A zirconium dopant on a vanadium site ($\mathrm{Zr_{V}}$) (site 1 of 2) in Ta$_{3}$NbV$_{2}$C$_{6}$ (space group #99) (1 in every 8 substituted) was studied in r²SCAN+SOC (remark: doubtful: it includes the strain energy of another functional's geometry), where its substitution energy E$_{sub}$ equals -1.04 eV.
A manganese dopant on a palladium site (MnPd) in ZrPdSi (space group #62) (1 in every 8 substituted) was studied in DFT-HSE06 (remark: doubtful: it includes the strain energy of another functional's geometry), where its substitution energy E$_{sub}$ equals 1.55 eV.
An aluminum dopant on an arsenic site (AlAs) in Sc$_{4}$AsTe$_{3}$ (space group #65) (1 in every 4 substituted) was studied in PET-OMat-S (machine-learned potential), where its substitution energy E$_{sub}$ equals 2.49 eV.
Within rMS-RPBEl, an antimony dopant on a ruthenium site (SbRu) in CsCl-type RuSi (space group #221) (1 in every 16 substituted) is found to have a substitution energy E$_{sub}$ of 6.65 eV.
A strontium dopant on a barium site (SrBa) in LiBaAs (space group #187) (1 in every 8 substituted) was studied in PET-OMat-S (machine-learned potential), where its substitution energy E$_{sub}$ equals 0.04 eV.
A germanium dopant on an indium site (GeIn) in famatinite-type InGa$_{3}$P$_{4}$ (space group #121) (1 in every 4 substituted) was studied in DFT-HSE06 (remark: doubtful: it includes the strain energy of another functional's geometry), where its substitution energy E$_{sub}$ equals 1.57 eV.
Sn substituting for Al in MgZr6Al (space group P4/mmm) (1 in 4) was studied in DFT-HSE06, where its substitution energy E$_{sub}$ equals -0.44 eV.
P substituting for N in In3Ga3N2As4 (space group Cm) (1 in 6) was studied in DFT-r2SCAN, where its substitution energy E$_{sub}$ equals -0.72 eV.
Within optB88-vdW, Sb substituting for Ta in TaSn3S7Se (space group P3m1) (1 in 4) (remark: doubtful: it includes the strain energy of another functional's geometry) is found to have a substitution energy E$_{sub}$ of 1.67 eV.
A vanadium dopant on a chromium site in Cr$_{4}$Fe$_{5}$ (space group #139) (1 in every 12 substituted) was studied in DFT-r2SCAN (remark: doubtful: the cells may be in different spin or electronic states, so their differences needn't come from the stated change), where its substitution energy E$_{sub}$ equals -1.28 eV.
Within DFT-PBEsol, a titanium dopant on a tin site (TiSn) in RuSn$_{2}$ (space group #140) (1 in every 16 substituted) is found to have a substitution energy E$_{sub}$ of -0.31 eV.
Rb substituting for Li (3-fold site) in Li2O (space group Pnma) (1 in 32) was studied in r²SCAN+rVV10, where its substitution energy E$_{sub}$ equals 3.97 eV.